Simulation summary

NbMo$_3$C$_2$N$_2$ [P$\bar{6}$m2], neutral $\mathrm{Nb_{Mo}}$ (next to 3 C and 3 N), cell size N$_{atoms}$ = 32; r²SCAN; average displacement of first-nearest-neighbor atoms away from the defect site 0.022 Å; max. displacement of host atoms 0.029 Å
Mo-Pt-Ni compound Mo$_6$PtNi [P4/mmm], neutral $\mathrm{Mo_{Pt}}$, cell size N$_{atoms}$ = 32; HSE03; near-Fermi-level density of states (DOS, window half-width ≈ 0.4 eV) 0.761 states/eV per atom
ordered Hf$_{0.5}$Ti$_{1.5}$Mn [P4/mmm], (110)-oriented surface, slab thickness = 8.5 Å; r²SCAN (remark: doubtful: a missing or small moment may come from starting with too little spin, or none); work function φ 4.33 eV
Hf$_5$ZrC$_2$N$_4$ [P$\bar{3}$m1], neutral $\mathrm{V_{Hf}}$ (site 2 of 3), pure-element reservoirs, 36-atom supercell; r²SCAN; formation enthalpy 1.75 eV
Sc2Ti2Cu8In3Ga [I4/mmm]; PET-OMat-S (machine-learned potential); incompressibility 85 GPa
Ta2NbMoS8 [Pmm2], Br substituting for S (next to 2 Mo and 1 Ta), 1 in 16; rVV10; near-Fermi-level density of states (DOS, window half-width ≈ 0.4 eV) 0.493 states/eV per atom
Hf4Nb2Al3C3 [C2/c], Zn substituting for Al (site 2 of 2), 1 in 6; LDA (remark: doubtful: it includes the strain energy of another functional's geometry); substitutional energy 0.62 eV
SnGe$_2$SiSe$_8$ [P2], $\mathrm{Al_{Ge}}$ (site 2 of 2), sublattice concentration 1/8; LDA (remark: doubtful); total spin moment m$_s$ of the cell 0.000 μ_B; largest local magnetic moment (spin contribution) 0.000 μ_B
Ta$_3$Si$_2$ (tantalum silicide) [P4/mbm], neutral $\mathrm{V_{Si}}$, cell size N$_{atoms}$ = 30; HSE; near-Fermi-level density of states (DOS, window half-width ≈ 0.4 eV) 0.353 states/eV per atom
HfRh$_6$Ge$_3$P [P$\bar{6}$m2], neutral $\mathrm{Hf_{Ge}}$, cell size N$_{atoms}$ = 33; r²SCAN; near-Fermi-level density of states (DOS, window half-width ≈ 0.4 eV) 0.435 states/eV per atom
Ba$_2$La$_2$NiTe$_2$O$_{12}$ [R$\bar{3}$], neutral $\mathrm{La_{Te}}$, cell size N$_{atoms}$ = 38; HSE (remark: doubtful); calculated largest gap near E$_F$ 0.814 eV; calculated energy separation between the highest filled and lowest empty states 0.814 eV; total spin moment m$_s$ of the cell 3 μ_B; largest local magnetic moment (spin contribution) 1.737 μ_B
Mn-Ni-Al compound MnNi$_2$Al$_3$ [P4/mmm], $\mathrm{Hg_{Al}}$ (13-fold site), sublattice concentration 1/12; GGA-PBEsol; near-Fermi-level density of states (DOS, window half-width ≈ 0.4 eV) 0.490 states/eV per atom; spin polarization near E$_F$ -12.51 %; total spin moment m$_s$ of the cell 8.692 μ_B; largest local magnetic moment (spin contribution) 2.272 μ_B